When gaseous ZrMe(OMe) (name: methoxo(methyl)zirconium) is calculated with ωB97M-V without VV10//ωB97X-D3(BJ) (remark: not checked against measurements; a ground state's spin is unsure), the mean static electronic polarisability is 17.6 Å3.
When gaseous SiF2Cl (name: chlorodifluorosilyl radical) is calculated with ωB97M-V without VV10//ωB97X-D3(BJ) (remark: not checked against measurements), the mean static electronic polarisability is 6.06 Å3.